{"compound": "AuGaTe2", "space_group": "I-42d", "method": "PBEsol", "C44 [GPa]": 27.28, "isotropic Poisson ratio (VRH)": 0.334, "polycrystalline longitudinal elastic wave velocity vl [km s⁻¹]": 3.345, "polycrystalline transverse sound velocity [km s⁻¹]": 1.669, "elastic Debye temperature θD [K]": 180.4}
{"compound": "Rb2BeO2", "space_group": "I4/mmm", "method": "MACE-MPA-0 (machine-learned potential)", "C44 [GPa]": 3.71, "isotropic Poisson ratio (VRH)": 0.342, "polycrystalline longitudinal elastic wave velocity vl [km s⁻¹]": 3.265, "polycrystalline transverse sound velocity [km s⁻¹]": 1.598, "elastic Debye temperature θD [K]": 190.7}
{"compound": "Cd₄ZnS₃Se₂", "space_group": "R3m", "method": "Stillinger-Weber (force field)", "C44 [GPa]": 34.78, "isotropic Poisson ratio (VRH)": 0.247, "polycrystalline longitudinal elastic wave velocity vl [km s⁻¹]": 4.699, "polycrystalline transverse sound velocity [km s⁻¹]": 2.723, "elastic Debye temperature θD [K]": 307.8}
{"compound": "In₃AlSb₂As₂", "space_group": "R3m", "method": "PET-OMat-S (machine-learned potential)", "C44 [GPa]": 19.67, "isotropic Poisson ratio (VRH)": 0.292, "Vickers hardness (empirical model) [GPa]": 3.183, "polycrystalline longitudinal elastic wave velocity vl [km s⁻¹]": 3.765, "polycrystalline transverse sound velocity [km s⁻¹]": 2.040, "elastic Debye temperature θD [K]": 214.9}
{"compound": "RuCoNiAl₃", "space_group": "P3m1", "method": "PET-OMat-S (machine-learned potential)", "C44 [GPa]": 74.69, "isotropic Poisson ratio (VRH)": 0.289, "polycrystalline longitudinal elastic wave velocity vl [km s⁻¹]": 6.648, "polycrystalline transverse sound velocity [km s⁻¹]": 3.621, "elastic Debye temperature θD [K]": 519.5}
{"compound": "Hf₂ZnC", "space_group": "P6₃/mmc", "method": "PET-OMat-S (machine-learned potential)", "C44 [GPa]": 50.62, "isotropic Poisson ratio (VRH)": 0.258, "polycrystalline longitudinal elastic wave velocity vl [km s⁻¹]": 4.425, "polycrystalline transverse sound velocity [km s⁻¹]": 2.526, "elastic Debye temperature θD [K]": 327.9}
{"compound": "RbOsF₆", "space_group": "R-3m", "method": "PBEsol", "C44 [GPa]": 4.59, "maximum site-projected spin moment [μ_B]": 1.587, "isotropic Poisson ratio (VRH)": 0.303, "polycrystalline longitudinal elastic wave velocity vl [km s⁻¹]": 2.187, "polycrystalline transverse sound velocity [km s⁻¹]": 1.162, "elastic Debye temperature θD [K]": 150.6}
{"compound": "MgScAgNi", "space_group": "F-43m", "method": "HISS", "C44 [GPa]": 35.85, "isotropic Poisson ratio (VRH)": 0.343, "polycrystalline longitudinal elastic wave velocity vl [km s⁻¹]": 4.751, "polycrystalline transverse sound velocity [km s⁻¹]": 2.323, "elastic Debye temperature θD [K]": 302.0}
{"compound": "CdHfZn", "space_group": "I4mm", "method": "PET-OMat-S (machine-learned potential)", "C44 [GPa]": 57.39, "isotropic Poisson ratio (VRH)": 0.298, "polycrystalline longitudinal elastic wave velocity vl [km s⁻¹]": 3.686, "polycrystalline transverse sound velocity [km s⁻¹]": 1.976, "elastic Debye temperature θD [K]": 245.4}
{"compound": "ordered Mg₀.₅Hg₀.₅S", "space_group": "R-3m", "method": "PBEsol", "C44 [GPa]": -0.59}
{"compound": "CaZn₃O₄", "space_group": "R-3m", "method": "rigid-ion Morse (force field)", "C44 [GPa]": 96.55, "isotropic Poisson ratio (VRH)": 0.272, "polycrystalline longitudinal elastic wave velocity vl [km s⁻¹]": 6.732, "polycrystalline transverse sound velocity [km s⁻¹]": 3.766, "elastic Debye temperature θD [K]": 577.2}
{"compound": "Sr₂Ag₂CoO₂S₂", "space_group": "I4/mmm", "method": "MACE-MPA-0 (machine-learned potential)", "C44 [GPa]": 26.91, "isotropic Poisson ratio (VRH)": 0.272, "polycrystalline longitudinal elastic wave velocity vl [km s⁻¹]": 4.133, "polycrystalline transverse sound velocity [km s⁻¹]": 2.314, "elastic Debye temperature θD [K]": 294.4}
{"compound": "Zr₂CO", "space_group": "R-3m", "method": "SevenNet-0 (machine-learned potential)", "C44 [GPa]": 82.58, "isotropic Poisson ratio (VRH)": 0.319, "polycrystalline longitudinal elastic wave velocity vl [km s⁻¹]": 6.668, "polycrystalline transverse sound velocity [km s⁻¹]": 3.442, "elastic Debye temperature θD [K]": 491.1}
{"compound": "MgCdHgSe3", "space_group": "P3m1", "method": "PET-OMat-S (machine-learned potential)", "C44 [GPa]": 13.25, "isotropic Poisson ratio (VRH)": 0.346, "polycrystalline longitudinal elastic wave velocity vl [km s⁻¹]": 3.417, "polycrystalline transverse sound velocity [km s⁻¹]": 1.657, "elastic Debye temperature θD [K]": 180.1}
{"compound": "Cd₃HgMn₂Te₆", "space_group": "P3m1", "method": "SevenNet-0+D3(BJ) (machine-learned potential)", "remark": "not the ground state", "C44 [GPa]": 6.64, "isotropic Poisson ratio (VRH)": 0.423, "polycrystalline longitudinal elastic wave velocity vl [km s⁻¹]": 2.817, "polycrystalline transverse sound velocity [km s⁻¹]": 1.032, "elastic Debye temperature θD [K]": 108.4}
{"compound": "AgBiOTe", "space_group": "P4/nmm", "method": "SevenNet-l3i5 (machine-learned potential)", "C44 [GPa]": 14.63, "isotropic Poisson ratio (VRH)": 0.365, "polycrystalline longitudinal elastic wave velocity vl [km s⁻¹]": 3.271, "polycrystalline transverse sound velocity [km s⁻¹]": 1.506, "elastic Debye temperature θD [K]": 180.9}
{"compound": "HfZrN2O", "space_group": "I4mm", "method": "MACE-MPA-0 (machine-learned potential)", "C44 [GPa]": 17.15, "isotropic Poisson ratio (VRH)": 0.390, "polycrystalline longitudinal elastic wave velocity vl [km s⁻¹]": 5.370, "polycrystalline transverse sound velocity [km s⁻¹]": 2.284, "elastic Debye temperature θD [K]": 294.2}
{"compound": "NaAgZnSiTe₄", "space_group": "I-4", "method": "PET-OMat-S (machine-learned potential)", "C44 [GPa]": 10.65, "maximum zone-centre phonon frequency ω_max of the modelled cell [cm^-1]": 332.8, "isotropic Poisson ratio (VRH)": 0.375}
{"compound": "Mg2ZrIn", "space_group": "P4/mmm", "method": "PET-OMat-S (machine-learned potential)", "C44 [GPa]": 53.98, "isotropic Poisson ratio (VRH)": 0.210, "polycrystalline longitudinal elastic wave velocity vl [km s⁻¹]": 4.967, "polycrystalline transverse sound velocity [km s⁻¹]": 3.009, "elastic Debye temperature θD [K]": 355.4}
{"compound": "aluminium nitride", "method": "PBEsol", "C44 [GPa]": 111.7, "isotropic Poisson ratio (VRH)": 0.253, "polycrystalline longitudinal elastic wave velocity vl [km s⁻¹]": 10.54, "polycrystalline transverse sound velocity [km s⁻¹]": 6.067, "elastic Debye temperature θD [K]": 917.1, "experimental value": "C44 = 118 GPa (hexagonal, single crystal, 298 K), Poisson's ratio = 0.238 (ceramic, hot pressed, 1% porosity), longitudinal speed of sound = 10400 m/s, or 10.4 km/s (single crystal, thickness extensional mode), transverse speed of sound = 6333 m/s (wurtzite), Debye temperature = 1150 K (298 K)"}
{"compound": "PtAgCu3", "space_group": "R3m", "method": "EAM (force field)", "C44 [GPa]": 32.18, "isotropic Poisson ratio (VRH)": 0.379, "polycrystalline longitudinal elastic wave velocity vl [km s⁻¹]": 3.968, "polycrystalline transverse sound velocity [km s⁻¹]": 1.754, "elastic Debye temperature θD [K]": 247.4}
{"compound": "Pd3In", "space_group": "Pm-3m", "method": "r2SCAN", "C44 [GPa]": 69.43, "isotropic Poisson ratio (VRH)": 0.377, "polycrystalline longitudinal elastic wave velocity vl [km s⁻¹]": 4.420, "polycrystalline transverse sound velocity [km s⁻¹]": 1.963, "elastic Debye temperature θD [K]": 261.4}
{"compound": "Ti₃Pt₂CoAl₃", "space_group": "P-62m", "method": "MACE-MPA-0 (machine-learned potential)", "C44 [GPa]": 79.61, "isotropic Poisson ratio (VRH)": 0.344, "polycrystalline longitudinal elastic wave velocity vl [km s⁻¹]": 5.314, "polycrystalline transverse sound velocity [km s⁻¹]": 2.594, "elastic Debye temperature θD [K]": 349.7}
{"compound": "CdZn₂S₃", "space_group": "I-4m2", "method": "Stillinger-Weber (force field)", "C44 [GPa]": 27.57, "isotropic Poisson ratio (VRH)": 0.326, "polycrystalline longitudinal elastic wave velocity vl [km s⁻¹]": 5.116, "polycrystalline transverse sound velocity [km s⁻¹]": 2.600, "elastic Debye temperature θD [K]": 312.8}